an unsupported 6-cation-layer slab model of the rutile (P42/mnm) SnO2 (110) surface (2×1 cell, bare, 2 Ga and 1 V_O per 43 Å² cell with Ga substituted for Sn, dopants in the outermost cation layer) was studied in one-shot HSE06 on r2SCAN+rVV10 orbitals and geometries (remark: the same calculation in r2SCAN+rVV10 missed its lab check), where its segregation energy per Ga atom from the film center, negative if favored equals -0.610 eV per Ga.